First-principles data

Task: estimate the transition-state theory on r²SCAN+rVV10 result for an isolated W adatom on Mo(110) whose top layer contains Ni at a fraction of 1/4 (remark: not checked against measurements; the added element's arrangement is assumed; the prefactor is assumed, and may be tenfold off).
Answer: rate per path of exchange with a surface atom (25 °C) 8.3e-08 s⁻¹, rate per path of exchange with a surface atom (100 °C) 0.00068 s⁻¹, rate per path of exchange with a surface atom (250 °C) 20 s⁻¹ and rate per path of exchange with a surface atom (400 °C) 5900 s⁻¹

Q: What does transition-state theory on PBEsol give for a single Ni adatom on two layers of pseudomorphic Ni on Cu(100) (remark: not checked against measurements; the added element's arrangement is assumed; the prefactor is assumed, and may be tenfold off)?
A: The rate per path of exchange with a surface atom (25 °C) is 0.69 s⁻¹, the rate per path of exchange with a surface atom (100 °C) is 250 s⁻¹, the rate per path of exchange with a surface atom (250 °C) is 200000 s⁻¹ and the rate per path of exchange with a surface atom (400 °C) is 8.3e+06 s⁻¹.